Simulation summary

## Mo9Se11 (space group P6_3/m)
r2SCAN results
molybdenum 4d occupation number per atom: 5.1
centre of gravity of the occupied Mo 4d states with respect to the Fermi energy: -2.37 eV
selenium 4p occupation number per atom: 4.3
centre of gravity of the occupied Se 4p states with respect to the Fermi energy: -3.03 eV

## La2NbPt3Si4 (space group P-4m2)
r2SCAN results
stiffness matrix element C11: 234 GPa
stiffness matrix element C12: 97.7 GPa
stiffness matrix element C13: 106 GPa
stiffness matrix element C33: 216 GPa
stiffness matrix element C44: 66.5 GPa
stiffness matrix element C66: 47.7 GPa

## Tl2CdI2Cl2 (space group I4/mmm)
r²SCAN shifted to the HSE06 gap + spin-orbit coupling results
long-wavelength refractive index: 2.22
ion-clamped dielectric constant: 4.91
refractive index at a wavelength of 589 nm: 2.34
static electronic birefringence: 0.064
birefringence at 589 nm: 0.081
Abbe's number: 12

## Y2IrPd (space group Fm-3m)
r2SCAN results
mean Bader effective charge QB of Y: 1.67 e
mean Bader effective charge QB of Ir: -2.07 e
mean Bader effective charge QB of Pd: -1.26 e

## Cs2Ni3RhF12 (space group R-3m)
r²SCAN+U results
theoretical insulating-spin bandgap: 2.94 eV

## MgNiRuP2 (space group I-4m2)
r2SCAN results
reflectance dip wavelength: 420 nm
R at the reflectance dip: 36 %

## SrPtAuAl5 (space group Imm2)
r2SCAN results
absorption cross section per unit volume of a small sphere in water from 400 to 700 nm: 13 μm²/μm³
absorption cross section per unit volume of a small sphere in water from 700 to 1350 nm: 5.7 μm²/μm³

## Sr2Au6Sn3 (space group P-62m)
r2SCAN results
EFG Vzz (Sr): 1.09 ×10²¹ V/m²
EFG asymmetry (Sr): 0.00
modulus of the strontium nuclear quadrupole coupling e²Qq/h: 8.02 MHz
max. NQR freq. (Sr): 1.34 MHz
EFG Vzz (Sn): 2.81 ×10²¹ V/m²
EFG asymmetry (Sn): 0.92